Computed values

We ran DFT (r2SCAN) on the Co₂Si/Si (111) interface and found that its interfacial energy is 0.0620 J/m2.

We ran r2SCAN+rVV10 with HSE06 band edges on cubic YIr₂ (110) deposited on cubic InP (110) (remark: this method failed a lab check: a barrier's change between two metals on one substrate) and found that its electron injection barrier is 0.372 eV and its hole injection barrier is 1.01 eV.

When a film of fcc Cu (100) on orthorhombic CoAsS (010) is calculated with r2SCAN+rVV10 (remark: this method failed a lab check: work of separation), the ideal work of separation (W_sep) is 1.96 J/m2.

When a film of rhombohedral NaTmS₂ (101̄4) on cubic Ge (100) is calculated with r2SCAN+rVV10 with HSE06 band edges (remark: 4f levels left out), the valence band offset ΔEv (positive if lower in Ge) is -2.66 eV and the conduction band offset ΔEc (positive if lower in Ge) is -0.164 eV.

When CoSi₂ (110)/single-layer Sb₂Te₃ is calculated with r2SCAN+rVV10 with HSE06 band edges (remark: the sheet didn't stay whole; this method failed a lab check: a barrier's change between two contacts, against spectra), the electron injection barrier is -0.0446 eV and the hole injection barrier is 0.779 eV.

When a film of hexagonal CdSe (112̄0) on β-Li₃Sb (100) is calculated with r2SCAN+rVV10, the ideal work of separation (W_sep) is 0.817 J/m2, the shortest interfacial contact distance is 2.36 Å and the interface dipole Δ is 1.91 eV.

When TiN (100)/single-layer GaTe is calculated with r2SCAN+rVV10 with HSE06 band edges (remark: this method failed a lab check: a barrier's change between two contacts, against spectra), the electron injection barrier is 0.220 eV and the hole injection barrier is 1.90 eV.

We ran r2SCAN+rVV10 on a film of tetragonal TiAl (101) on α-SrTa₂O₆ (100) (remark: this method failed a lab check: work of separation) and found that its ideal work of separation (W_sep) is 1.45 J/m2.

When a film of orthorhombic La₃TaO₇ (100) on cubic SrTiO₃ (100), coincidence cell 2 is calculated with r2SCAN+rVV10 with HSE06 band edges, the valence band offset ΔEv (positive if lower in SrTiO₃) is -0.0156 eV and the conduction band offset ΔEc (positive if lower in SrTiO₃) is 1.58 eV.

When a film of cubic ZnS (110) on C-type Gd₂O₃ (110) is calculated with r2SCAN+rVV10 with HSE06 band edges (remark: 4f levels left out), the valence band offset ΔEv (positive if lower in Gd₂O₃) is 1.58 eV and the conduction band offset ΔEc (positive if lower in Gd₂O₃) is -0.412 eV.

We ran DFT (r2SCAN) on As₄Ca₅P₄ [C2/m, No. 12] and found that its mass density is 3.34 g/cm3, its energy relative to competing phases is -5 meV/atom and its cohesion energy is 3.77 eV atom⁻¹.

When a film of ζ-Fe2N-type W₂C (010) on tetragonal CuInSe₂ (101) is calculated with r2SCAN+rVV10 (remark: this method failed a lab check: work of separation), the ideal work of separation (W_sep) is 2.41 J/m2.

We ran DFT (r2SCAN) on the Pb/BP (001) interface and found that its interfacial energy is 1.09 J/m2.

We ran r2SCAN+rVV10 on a film of tetragonal Bi₂O₂Se (101) on hexagonal BaAgP (0001) and found that its ideal work of separation (W_sep) is 0.819 J/m2, its shortest interfacial contact distance is 2.48 Å and its interface dipole Δ is 1.57 eV.

When a film of hexagonal WSe₂ (0001) on cubic GaAs (110) is calculated with r2SCAN+rVV10, the ideal work of separation (W_sep) is 0.263 J/m2, the shortest interfacial contact distance is 3.53 Å and the interface dipole Δ is -0.0140 eV.

When the AlₓGa₁₋ₓN (x = 0.125)–In₀.₁₂₅Al₀.₃₇₅Ga₀.₅N heterointerface, strained to AlN (0001) is calculated with HSE06 + SOC, the conduction band offset ΔEc (positive if lower in Al₀.₁₂₅Ga₀.₈₇₅N) is -0.183 eV and the computed Eg(Al₀.₁₂₅Ga₀.₈₇₅N) is 3.58 eV.

We ran DFT (r2SCAN) on Au in Al at 400 K and found that its grain boundary segregation free energy is -0.470 eV, its E_seg at the most stable site is -0.527 eV and its solute misfit volume is 0.616 Å^3.

When a film of cubic TmAu (110) on rhombohedral ScBO₃ (101̄1) is calculated with r2SCAN+rVV10, the shortest interfacial contact distance is 2.23 Å and the interface dipole Δ is 1.02 eV.

When a film of palmierite-type Sr₃V₂O₈ (0001) on cubic KZnF₃ (100) is calculated with r2SCAN+rVV10 with HSE06 band edges, the valence band offset ΔEv (positive if lower in KZnF₃) is 1.22 eV and the conduction band offset ΔEc (positive if lower in KZnF₃) is 0.0712 eV.

We ran r2SCAN+rVV10 with HSE06 band edges on I4/mmm Ba4Sb2O(001) on Fd-3m Si(100), fit 4 and found that its valence band offset ΔEv (positive if lower in Si) is 0.229 eV and its conduction band offset ΔEc (positive if lower in Si) is 0.0694 eV.

When a film of cubic GaN (110) on cubic RuSi (110) is calculated with r2SCAN+rVV10 with HSE06 band edges, the valence band offset ΔEv (positive if lower in RuSi) is -2.47 eV and the conduction band offset ΔEc (positive if lower in RuSi) is -0.165 eV.

We ran r2SCAN+rVV10 with HSE06 band edges on a film of pyrochlore Gd₂Ti₂O₇ (110) on cubic Ge (110) (remark: 4f levels left out) and found that its valence band offset ΔEv (positive if lower in Ge) is -3.67 eV and its conduction band offset ΔEc (positive if lower in Ge) is 0.153 eV.

When a film of tetragonal InGaSb₂ (001) [zincblende (100)] on monoclinic TaON (111̄) is calculated with r2SCAN+rVV10 with HSE06 band edges, the valence band offset ΔEv (positive if lower in TaON) is 3.15 eV and the conduction band offset ΔEc (positive if lower in TaON) is 0.184 eV.

When Rh(111) on CaZrO3(001) (orthorhombic perovskite structure) is calculated with r2SCAN+rVV10, the interfacial separation is 1.77 Å.